Calculated properties

Task: estimate the HISS result for aluminum arsenate (AlAsO4) (P21).
Answer: calculated lowest direct bandgap 7.436 eV

Task: estimate the MGGAC result for the (100) surface plane of CsAlTe2 (I4/mcm) (t_film = 13.4 Å).
Answer: calculated lowest direct bandgap 3.100 eV